When a (110) slab of orthorhombic YPt₂Si (Pnma) is calculated with r²SCAN, the electron work function is 4.1 eV.